Formula & Symmetry & System & Theory & Result \\
\hline
CuBaSb$_{2}$ & #129 & (112) surface plane & r²SCAN+rVV10 & surface energy 0.66 J m⁻² \\
CdSr$_{2}$As$_{2}$ & #36 & - & r²SCAN & K$_{0}$ 43 GPa \\
Pd$_{4}$Ni$_{2}$As$_{3}$ & #38 & (120) surface plane & RPA, on RPBE's structures & adsorption energy of CO in the random phase approximation -0.92 eV \\
GaCo$_{15}$B$_{16}$ & #8 & - & r²SCAN & modulus of rigidity 142 GPa; Young's modulus of elasticity 369 GPa \\